formula & symmetry & functional & result \\
\hline
FeBi$_3$O$_7$ & P2$_1$ & r²SCAN+U shifted to the HSE06 gap & refractive index at long wavelengths 2.56; electronic permittivity 6.58; refractive index at 589 nm 2.73; birefringence at long wavelengths 0.120; birefringence at 589 nm 0.225; onset of direct absorption at 1 per μm 1.69 eV \\
FePd2Pt2 & I4/mmm & r²SCAN with spin–orbit coupling & magnetic anisotropy constant 7.11 MJ/m³; magnetic anisotropy energy 3.2 meV per magnetic atom \\
C12H16Br2MnN8 & C2/c & r²SCAN+rVV10 & site moments (Mn) 4.23 μB; site moments (Br) 0.03 μB \\
C3H5LiO4 & P21/c & r²SCAN+rVV10 & gap slope with pressure -19.3 meV/GPa; calculated gap slope with log volume 0.23 eV; calculated least direct gap slope with log volume 0.25 eV; hydrostatic bulk modulus 11.9 GPa \\
NbRu & P4/mmm & r²SCAN & resistivity times mean free path along worst axis 6.24 ×10⁻¹⁶ Ω m²; spin polarisation of current 18 % \\
Zr3PdN & Cmcm & r²SCAN & states at the Fermi level per eV per atom of its element (Zr 4d) 0.66; states at the Fermi level per eV per atom of its element (Pd 4d) 0.20; states at the Fermi level per eV per atom of its element (N 2p) 0.060 \\
Rh$_7$Ba$_3$P$_2$ & R-3m & r²SCAN & bulk modulus 96 GPa \\
AgGeIrO$_6$ & C2/c & HSE & calculated least direct gap 1.20 eV \\